Simulation summary

- ZnMg₅S₂Te₄ (Cm): HISS volume 28.7 Å³/atom